Within r²SCAN, PdIn2I8 (C2/m) is found to have an electronic permittivity by r2SCAN of 4.99.